{"compound": "AlAs", "system": "lithium substitutional on aluminum (Li_Al), substitution level 1/16", "method": "r2SCANh", "theoretical E_LUMO − E_HOMO [eV]": 0.000}
{"compound": "pseudolyonsite (Cu3V2O8)", "system": "bismuth substitutional on copper (Bi_Cu) (site 1 of 2), substitution level 1/6", "method": "HSE06 hybrid DFT", "remark": "not the ground state", "theoretical E_LUMO − E_HOMO [eV]": 0.000, "total spin magnetic moment of the cell [Bohr magnetons]": 4, "highest spin moment of any atom [Bohr magnetons]": 0.661}
{"compound": "Cu3N", "space_group": "Pm-3m", "system": "Ir substituting for Cu, 1 in 24", "method": "r2SCAN meta-GGA", "remark": "doubtful: the moment doesn't fit the electron count, so bands are partly filled on this k-mesh", "theoretical E_LUMO − E_HOMO [eV]": 0.000}
{"compound": "Si7C2Ge5", "space_group": "C2", "system": "neutral C vacancy, 56-atom cell", "method": "DFT-LDA", "theoretical E_LUMO − E_HOMO [eV]": 0.000}
{"compound": "InGa2As3", "space_group": "P31m", "system": "sulfur substitutional on arsenic (S_As) (next to 4 Ga), substitution level 1/18", "method": "optB86b-vdW", "theoretical E_LUMO − E_HOMO [eV]": 0.000}
{"compound": "Ba2HfS4", "space_group": "P2_1/m", "system": "arsenic substitutional on sulfur (As_S) (site 1 of 3), substitution level 1/16", "method": "HISS", "theoretical E_LUMO − E_HOMO [eV]": 1.525, "total spin magnetic moment of the cell [Bohr magnetons]": 1, "highest spin moment of any atom [Bohr magnetons]": 0.454}
{"compound": "WMo2VTe8", "space_group": "P-6m2", "system": "chromium substitutional on tungsten (Cr_W), substitution level 1/4", "method": "r2SCAN+rVV10", "theoretical E_LUMO − E_HOMO [eV]": 0.015}
{"compound": "RuFeTe4", "space_group": "P2/m", "system": "neutral tellurium vacancy (V_Te) (4-fold site), supercell of 24 atoms", "method": "DFT (PBEsol)", "theoretical E_LUMO − E_HOMO [eV]": 0.000}
{"compound": "GaN", "system": "platinum substitutional on gallium (Pt_Ga), substitution level 1/18", "method": "DFT (PBEsol)", "theoretical E_LUMO − E_HOMO [eV]": 0.267}
{"compound": "Ti4AlN3", "space_group": "P6_3/mmc", "system": "nickel substitutional on titanium (Ni_Ti) (6-fold site), doped with 12.5% nickel", "method": "r2SCAN+rVV10", "theoretical E_LUMO − E_HOMO [eV]": 0.000}
{"compound": "ordered Si0.5Ge0.5", "space_group": "Pmma", "method": "GFN1-xTB (tight binding)", "theoretical E_LUMO − E_HOMO [eV]": 0.000}
{"compound": "Mn3Al9Si", "space_group": "P6_3/mmc", "system": "lead substitutional on aluminum (Pb_Al) (13-fold site), substitution level 1/18", "method": "HSE06 hybrid DFT", "remark": "doubtful: the moment doesn't fit the electron count, so bands are partly filled on this k-mesh", "theoretical E_LUMO − E_HOMO [eV]": 0.000, "total spin magnetic moment of the cell [Bohr magnetons]": 11.24, "highest spin moment of any atom [Bohr magnetons]": 2.626}
{"compound": "MnSn4Te5", "space_group": "I4", "system": "neutral copper in an interstitial position (Cu_i), supercell of 30 atoms", "method": "HSE06 hybrid DFT", "remark": "not the ground state; doubtful: the moment doesn't fit the electron count, so bands are partly filled on this k-mesh", "theoretical E_LUMO − E_HOMO [eV]": 0.000, "total spin magnetic moment of the cell [Bohr magnetons]": 15.5, "highest spin moment of any atom [Bohr magnetons]": 4.639}
{"compound": "Ga4NP2As", "space_group": "Cm", "system": "selenium substitutional on phosphorus (Se_P) (site 2 of 2), substitution level 1/8", "method": "r2SCAN meta-GGA", "theoretical E_LUMO − E_HOMO [eV]": 0.000}
{"compound": "ordered HgS0.75Se0.25", "space_group": "P3m1", "system": "neutral interstitial mercury (Hg_i), supercell of 48 atoms", "method": "HSE06 hybrid DFT", "theoretical E_LUMO − E_HOMO [eV]": 0.100}
{"compound": "Pb6CdTe7", "space_group": "I4/mmm", "system": "indium substitutional on lead (In_Pb) (site 2 of 3), substitution level 1/12", "method": "AM05", "theoretical E_LUMO − E_HOMO [eV]": 0.000}